Calculated properties

In-Zn-O in the amorphous phase (In:Zn at. ratio 5:1), O atom (bonded to 4 In; 3.19 Å from the defect) at an O vacancy (charge 0; the missing O was bonded to 3 In; nearest metals In at 1.7 Å, In at 1.8 Å, In at 2.1 Å, In at 3.5 Å and In at 3.8 Å)
functional: r2SCAN
remark: such values missed their lab check; a learned potential made the glass; it may ionize in a larger cell
¹⁷O quadrupolar coupling constant C_Q: 1.86 MHz
ηQ: 0.61

NiCl on Si-precovered (15.3 nm⁻²) Ni-terminated δ-Ni2Si(100), b<a<c, 1.05 nm² of surface per periodic cell
functional: rev-vdW-DF2
remark: a bond is so stretched that an adsorbate may be little more than its pieces
nearest surface Si distance from adsorbate Ni: 2.31 Å
shortest bond from adsorbate Ni to surface Ni: 2.57 Å
nearest surface Si distance from adsorbate Cl: 2.19 Å

wurtzite aluminium nitride, yttrium replacing aluminum next to the nitrogen self-interstitial, charge +2, spin 1/2, about C1 symmetry, nucleus: Al with 4 N at 1.82 to 1.96 Å, 2.79 Å from the atom with the most spin
functional: r²SCAN on HSE06 geometries
quadrupole coupling constant CQ(²⁷Al): 18.3 MHz
N↑ − N↓ in the atom's Voronoi cell: 0.028 electrons

one O atom on free-standing monolayer h-BN with a four-atom hole (one N and its three neighbours) whose 6 rim atoms are replaced by O, atom at the site where it lands
functional: r²SCAN+rVV10
remark: bonds of the sheet break open
distance from the centre plane of the sheet: 1.29 Å
O Bader charge: -0.98 e
magnetic moment in the PAW sphere of O: 0.00 Bohr magnetons
shortest distance between the guest O and the B atoms of the sheet: 1.42 Å
shortest distance between the guest O and the N atoms of the sheet: 1.44 Å
displacement of the most displaced sheet atom: 0.81 Å

cubic diindium trioxide, magnesium replacing indium next to molybdenum replacing indium, charge +1, spin 1/2, on the In site with 6 O at a mean 2.18 Å and the In site with 6 O at a mean 2.19 Å, about C1 symmetry, nucleus: Mg with 5 O at 2.04 to 2.18 Å, part of the defect, 3.45 Å from the atom with the most spin
functional: DD-PBE0 on HSE06 geometries
remark: the isotropic part lacks core polarization
²⁵Mg Fermi contact term a_iso: -0.48 MHz
b(²⁵Mg) = (A∥ − a)/2: -0.12 MHz

bare SnO2 rutile (110), etch step CH2F2(g) → CH2F (on 1 O and 1 Sn) + F (on 1 Sn) (CH2F2 breaking its C-F bond), computational cell spanning 1.29 nm² in the surface plane
functional: HSE06-D3(BJ)//r²SCAN+rVV10
remark: not checked against measurements; sensitive to the slab's thickness
barrier height ΔE‡ above the adsorbed pre-reaction complex: 1.24 eV
saddle-point energy relative to the separated-reactant asymptote: 0.46 eV
reverse activation energy: 2.71 eV

a 5-atom Sn cluster on bare CoSi2(111), ending in a Si-Co-Si trilayer, unreacted with the surface
functional: RPBE
remark: the same calculation in r2SCAN+rVV10 missed its lab check; a larger cell may hold a lower, longer shape
energy of the heaped or upright form relative to the flat-lying form: 0.88 eV

a single Os adatom on Pd(100)
functional: PBEsol
remark: the same calculation in r2SCAN+rVV10 missed its lab check on metal adatoms; one such structure, met by chance
E_ads relative to the isolated atom, incorporated or surface-restructured configuration: -7.842 eV

hydroxylated wz-ZnO(0001) with 5.6 bridging OH per nm², reaction OH* + N2H4 → NHNH2* + H2O (surface group's replacement), cell cross-section 1.08 nm² parallel to the surface
functional: r²SCAN+rVV10
remark: not checked against measurements; a more strongly bound state lies off this path; the polar slab has an unscreened field
adsorption energy before reaction, E(adsorbed) − E(separated): -1.49 eV

monoclinic HfO2(001) on amorphous SiO2, O vacancy (charge +2; 1.9 Å into the amorphous SiO2 from the interface; nearest its centre are O at 2.3 Å, O at 2.6 Å and Si at 2.6 Å) in a stack
functional: PBEsol on HSE06 geometries
remark: atoms' shifts narrowly missed their lab check; one small model of the interface; includes a wider rearrangement of the stack
defect-induced initial-state ΔEB(O 1s) for one atom at a distance of 2.8 Å from the defect center: 1.02 eV
defect-induced initial-state ΔEB(O 1s) for one atom at a distance of 3.0 Å from the defect center: 0.64 eV
defect-induced initial-state ΔEB(O 1s) for one atom at a distance of 3.2 Å from the defect center: 0.67 eV
defect-induced initial-state ΔEB(Hf 4f) for one atom at a distance of 3.6 Å from the defect center: 0.70 eV
defect-induced initial-state ΔEB(O 1s) for one atom at a distance of 3.7 Å from the defect center: 0.53 eV
defect-induced initial-state ΔEB(Si 2p) for one atom at a distance of 3.8 Å from the defect center: 0.42 eV

clean W(110), one impact of a neutral 25 eV H atom, normal impact, in-plane distance from the aim point 0.87 Å for outermost-layer W and 0.84 Å for W at depth 2.1 Å, sample at 0 K, depths referenced to the topmost host atom, negative outward
functional: r²SCAN molecular dynamics
remark: one trajectory, not a mean; leaves out the loss to the electrons, which may be larger
potential energy gained by the system at time 55.2 fs: 0.32 eV

protolytic elimination of HCl from PtClI(CO)2 + HI to form PtI2(CO)2 in the gas phase
functional: transition-state theory with Eckart tunneling on PBE0-D3(BJ)//ωB97X-D3(BJ)
remark: the same calculation in ωB97M-V missed its lab check on rates
log10 of the high-pressure-limit rate constant (cm³ molecule⁻¹ s⁻¹) at 100 °C: -18.7
log10 of the high-pressure-limit rate constant (cm³ molecule⁻¹ s⁻¹) at 200 °C: -17.7
log10 of the high-pressure-limit rate constant (cm³ molecule⁻¹ s⁻¹) at 300 °C: -17.0
log10 of the high-pressure-limit rate constant (cm³ molecule⁻¹ s⁻¹) at 400 °C: -16.4

Si substituting for Co at the coincidence interface of B20 CoSi(001) with Ti-terminated TiN(111), one antisite atom per 1.15 nm², matched at 6:15 surface cells, rotated by 0°, TiN strained by 1.5% and -2.4%
functional: RPBE
remark: not checked against measurements; an idealized interface, with no sites tried inside the TiN; the interface was relaxed in a higher electronic state
solute binding energy at the most stable site relative to a substitutional site in bulk CoSi, negative if bound: -1.63 eV

diamond cubic Si (Fd-3m), Al on Si's site next to Sb on Si's site, in its lowest form at each charge
functional: r2SCAN
lowest principal elastic dipole moment at charge 0 (positive sign: defect expands the lattice): 9.3 eV
middle principal value of the elastic dipole tensor Pij at q = 0 (positive = expands the crystal): 10.2 eV
maximum eigenvalue of the elastic dipole tensor Pij for q = 0 (positive = expansive): 10.2 eV

amorphous InGaZnO_x (In/Ga/Zn molar ratio 1/1/2), O atom (bonded to 1 In and 2 Zn; 2.64 Å from the defect) at interstitial H (charge -1; as H on metal; nearest metals Ga at 1.7 Å, In at 1.9 Å, Zn at 2.8 Å, Zn at 2.9 Å and Zn at 3.2 Å)
functional: r2SCAN
remark: such values missed their lab check; a learned potential made the glass; usually not the lowest form at this charge
¹⁷O quadrupolar coupling constant C_Q: 4.13 MHz
ηQ: 0.28

the reaction H2O2* → 2 OH* on Rh(111) precovered with 3.0 CH2CHCH2 per nm², 1.01 nm² cell
functional: rev-vdW-DF2
remark: this method missed its lab check on clean surfaces' barriers; the clean surface's value is doubtful
transition-state destabilisation relative to the clean surface, both energies referenced to the gas (positive = less stable): 0.03 eV

loss of one O atom from adsorbed HCOOH to the Mo(110) surface, leaving CHOH* and O*, at a C6H6 precoverage of 1.7 per nm², 1.75 nm² of surface per periodic cell
functional: harmonic transition-state theory on optB88-vdW//rev-vdW-DF2
remark: the same calculation in rev-vdW-DF2 missed its lab check on clean surfaces' barriers; the barrier may be too high, as the path starts above the reactants' lowest state
lg(k_fwd/s⁻¹) at 200 °C: 9.0
lg(k_fwd/s⁻¹) at 300 °C: 9.8
lg(k_fwd/s⁻¹) at 400 °C: 10.4
log10 of the reverse rate coefficient in s⁻¹ per surface site at 300 °C, for unit coverages of the reacting species: -0.3

the aqueous reaction HOCl + GeH(GeH3)3 → HCl + Ge(OH)(GeH3)3, undissociated molecules at 1 mol/L in pure water, no explicit solvent
functional: r²SCAN-D4/SMD//B3LYP-D4
remark: checked against only a few measurements
ΔrG(25 °C): -263.9 kJ mol⁻¹

theta-aluminum(III) oxide, fluorine replacing oxygen next to fluorine replacing oxygen, charge -1, spin 1/2, on the O site with 3 Al at a mean 1.83 Å and the O site with 3 Al at a mean 1.79 Å, about C1 symmetry, nucleus: O with 3 Al at 1.79 to 1.84 Å, 3.36 Å from the atom with the most spin
functional: HSE06
isotropic ¹⁷O hyperfine constant A_iso: -48.7 MHz
¹⁷O dipolar hyperfine coupling T (A∥ = a_iso + 2T): -4.09 MHz
nuclear quadrupole coupling constant of ¹⁷O: 2.73 MHz
quadrupolar asymmetry parameter ηQ: 0.20
N↑ − N↓ in the atom's Voronoi cell: 0.035 electrons
local s-channel spin population (PAW-sphere projection): 0.005 electrons

bare NiSi (010) substrate (Pnma axes, b < a, c), C atom (bonded to 3 H and C; one of 2 alike) of intact adsorbed iPrOH, adsorbed at a surface density of 0.89 × 10¹⁴ per cm²
functional: r²SCAN ΔSCF on r²SCAN+rVV10 geometries
remark: not checked against measurements; the thin slab distorts; the surface is metastable, as it has a lower form
initial-state part of the C 1s shift (relative to C bonded to 3 H and C in gaseous iPrOH, a mean over 2 such atoms, after adding the adsorbate-free surface's work function): 1.42 eV

antipolar o-HfO2 (Pbca) containing 6.25% Al and 6.25% Gd on a cation basis plus compensating V_O on 3.12% of the O sublattice, fully relaxed, single Hf28Al2Gd2O62 SQS
functional: PBEsol
remark: not checked against measurements; the polar phase is strongly distorted
E − E_Pca2_1: -10.5 meV per formula unit

bare Ag(111), band of the antisymmetric Ag-N stretch of N bonded to two Ag and two C (mixed with the torsion of CH3 bonded to N; skeletal bend at N bonded to two Ag and two C; one mode per cell) at the reacting site after the step SiMe3(NMe2) → SiMe3* + NMe2*, 1.2 nm² cell
functional: rev-vdW-DF2
remark: such values missed their lab check in r2SCAN+rVV10; the product may have lower forms
harmonic wavenumber: 339 cm^-1

gaseous SiH2(NHMe2), name: (dimethylamine)dihydridosilicon
functional: binary-encounter-Bethe (BEB) theory on G0W0 levels//ωB97X-D3(BJ)
remark: not checked against measurements
electron impact energy at maximum σ_ion: 63 eV

La2O3 (lanthanum sesquioxide) (P-3m1), A-type structure, uniaxial tension along [2-1-10], all other stress components relaxed
functional: r2SCAN
remark: past the first instability in r2SCAN
min. La-O distance at max. stress (neighbors defined at zero strain): 2.29 Å
length of the longest original La–O bond at the stress maximum: 3.20 Å

As2Se3 in the amorphous state, reaction Se-Se + H2 → Se-H + H-Se of one molecule with one Se-Se bond, at one 2.37 Å bond picked for a low product, with the attacked Se bonded to 1 Se and 1 As, and the leaving Se to 1 Se and 1 As at an angle of 97° to the bond, in the product
functional: r²SCAN+rVV10
remark: a learned potential made the glass
net Bader charge of the selenium atom under attack: -0.11 e
QTAIM charge of the leaving Se atom: -0.12 e
QTAIM charge of the molecule's attacking H atom: -0.03 e
net Bader charge on the transferring H: -0.04 e

an N vacancy near the interface of pseudomorphic Al0.5Ga0.5N on GaN(0001), 6.0 Å into the Al0.5Ga0.5N from interface 1, the Ga face, (0001), of GaN against Al0.5Ga0.5N, at a site bonded to 2 Al + 2 Ga
functional: HSE06
remark: one site in one model; a metastable level; this method missed its lab check
vertical trap level above EV of GaN, charge state +2 → +1: 1.68 eV
Franck-Condon relaxation energy in charge state +1 after the vertical transition from +2: 1.08 eV
ΔQ (+2/+1): 3.4 amu^½ Å

InGaZnO4 (P2/m), Mg on Zn's site next to N on O's site, with its cations ordered, on the O site with 2 Ga + 2 Zn neighbours at a mean 1.99 Å, net spin 2 μB at charge +3 and 1 μB at charge +2, in a metastable form at charge +3
functional: HISS
remark: one charge is never the lowest (negative U); the pair isn't bound at some charges; this method missed its lab check
triple donor level (2+/3+) above Ev: 1.37 eV
triple donor level (2+/3+) below Ec: 2.67 eV

ML PtSe2 atop polar ML CuBiP2S6, PtSe2(√3×√3)/polar layer(1×1), interlayer twist 30°, polar layer strained to commensurability, its Cu-free face at the interface, its dipole away from the interface
functional: HSE06 on r²SCAN+rVV10 geometries
remark: not checked against measurements
valence band top relative to E_vac on the upper side, at the folded-zone Γ point of the supercell: -6.102 eV
wavefunction weight on layer 1 from the bottom at the valence band edge Ev: 0.00 %
wavefunction weight on layer 2 from the bottom at the valence band edge Ev: 100 %
conduction band minimum relative to the vacuum above (at 0.71 of the way from Γ to K in the supercell's folded zone): -4.190 eV
wavefunction weight on layer 1 from the bottom at the conduction band edge Ec: 10 %
wavefunction weight on layer 2 from the bottom at the conduction band edge Ec: 90 %

dimerized Si0.5Ge0.5(100) (2×1) with one H adsorbed on every dimer atom, recoil ejection of GeH from the surface, kick 50° from the outward normal at a random open azimuth to the group GeH as a whole, which has 2 Ge-Ge and 1 Ge-Si bonds to the surface and whose Ge lies 1.45 Å below the highest atom, 1.22 nm² cell at 0 K, one trajectory after a recoil of 9.039 eV
functional: r²SCAN molecular dynamics
normal component of the GeH kinetic energy after 18.22 fs: 3.19 eV
normal component of the GeH kinetic energy after 35.04 fs: 2.36 eV
normal component of the GeH kinetic energy after 57.9 fs: 1.49 eV
normal component of the GeH kinetic energy after 86.99 fs: 0.94 eV
normal component of the GeH kinetic energy after 119.75 fs: 0.70 eV
normal component of the GeH kinetic energy after 160.01 fs: 0.52 eV

WSe2 6-layer with stacking sequence AbA/BcB/AbA/CaC/BcB/CaC, sites labeled bottom to top, uppercase for anions and lowercase for cations
functional: r²SCAN+rVV10
separation of the closest atomic planes of layers 1 and 2 (numbered bottom to top): 3.273 Å
separation of the closest atomic planes of layers 2 and 3 (numbered bottom to top): 3.264 Å
separation of the closest atomic planes of layers 3 and 4 (numbered bottom to top): 3.264 Å
separation of the closest atomic planes of layers 4 and 5 (numbered bottom to top): 3.264 Å
separation of the closest atomic planes of layers 5 and 6 (numbered bottom to top): 3.273 Å

gas-phase dissociative electron attachment e⁻ + GeMe3(OMe) → GeMe2(OMe)⁻ + CH3
functional: CCSD(T)//ωB97X-D3(BJ)
remark: not checked against measurements
0 K thermochemical threshold energy: 1.89 eV

hydroxylated (101) face of α-cristobalite SiO2 with 4.9 OH nm⁻² present as single silanols, band of the symmetric N-C stretch of CH3 bonded to N (one mode per cell) at the reacting site after the step O-Hf(C5H5)(NMe2)2* → O-HfH(C5H5)(NMe2)* + MeN=CH2 (earlier: HfCp(NMe2)3 binds at O-H and loses NMe2 as HNMe2), cell covering 1.6 square nanometres
functional: rev-vdW-DF2
remark: not checked against measurements; the product may have lower forms
IR intensity per cell with the field normal to the surface: 13 km/mol